Computed values

orthorhombic CoNi2Sn6 [Immm] by DFT-PBE => mean density of states in a window of roughly ±0.2 eV centred on E_F 0.396 states/eV per atom